Calculated properties

| Crystal | Space group | Method | Remark | Incompressibility [GPa] |
|---|---|---|---|---|
| CsRbSe | F-43m | PET-MAD-S 1.6 (machine-learned potential) | - | 14 |
| RbNaMg2As2 | P4mm | HSE | - | 22 |
| In2Ga5P6Sb | #160 | PET-OMAD-S (machine-learned potential) | - | 68 |
| Cs2Na3H5 | #12 | PET-MAD-S 1.6 (machine-learned potential) | - | 14 |
| Ba2Mg3Al | #166 | GGA-PBEsol | - | 28 |
| CaVO2H | P4/mmm | HSE | not the ground state; doubtful | 159 |
| MgBeSn2As4 | #82 | GGA-PBEsol | - | 59 |
| Sc4Ir3 | #166 | SevenNet-l3i5 (machine-learned potential) | - | 114 |
| La2Y4SnSiC2 | #139 | GGA-PBEsol | - | 80 |
| CdRuPdIn | #216 | AM05 | - | 160 |
| Sc2In2GaN5 | #160 | GGA-PBEsol | - | 200 |
| YRhInAl4 | #123 | GGA-PBEsol | - | 98 |